Mg2NbO2F3 in Pmn21, temperature: 300 by r2SCAN => highest principal lattice thermal conductivity (LTC) at room temperature from an r2SCAN phonon BTE calculation 21.48 W/m·K, direction-averaged phonon thermal conductivity of the isotopically pure crystal at room temperature from the Boltzmann transport equation with r2SCAN 11.72 W/m·K, Γ_4ph/Γ_total of heat-carrying phonons at room temperature (r2SCAN, BTE) 5.5 %, MFP below which phonons contribute 50% of κ_lat at room temperature (r²SCAN, BTE) 24.9 nm, κ_ph,a (300 K, r2SCAN BTE) 21.48 W/m·K, lattice contribution to the thermal conductivity along b at room temperature (Boltzmann transport, r2SCAN meta-GGA) 2.62 W/m·K
Li3CuH4 in I-42m, No. 121 by HSE06 => calculated direct band gap 4.01 eV, crystallographic density D_x 2.03 g/cm3, energy relative to competing phases 21 meV per atom
Al2O3 in R3m, temperature: 300, grain: 1 by Boltzmann equation in the hybrid HSE06 => average lattice thermal conductivity at room temperature from the Boltzmann transport equation (HSE06) 16.87 W/m·K, smallest principal value of the HSE06 BTE lattice thermal conductivity tensor at room temperature 16.64 W/m·K, ratio of maximum to minimum directional lattice thermal conductivity at room temperature from the Boltzmann transport equation with HSE06 1.04, average phonon linewidth-to-frequency ratio at room temperature from the Boltzmann transport equation with HSE06 2.18 %, proportion of lattice thermal conductivity due to interband phonon tunnelling at room temperature (Boltzmann transport, HSE06) 3.00 %, mean LTC in 1 nm grains at room temperature from Boltzmann transport calculations with the HSE06 hybrid functional 2.45 W/m·K; vs experiment: Al2O3 (phase not stated): thermal conductivity 0.3 W/(cm K) (300 K)
LuTh2Si6C2N9 in P4bm by r2SCAN => mean atomic volume 12.4 Å³ per atom